DFT results

* reaction Cu(hfac)(cod)* → Cu(cod)* + hfac* on Al-terminated θ-CuAl2(001) precovered with 1.6 CH3CH(CH2)CH3 per nm², 1.83 nm² cell, cod: 1,5-cyclooctadiene, hfac: hexafluoroacetylacetonate: optB88-vdW//rev-vdW-DF2 (remark: the same calculation in rev-vdW-DF2 missed its lab check on clean surfaces' barriers; the surface itself rearranges; an adsorbed state may be short-lived; it may split as it lands; the layer has a lower arrangement that the search missed; the layer rearranges into a lower form than its reference; no saddle was found on the path) E_a along the proposed path (from the adsorbed reactant) 0.00 eV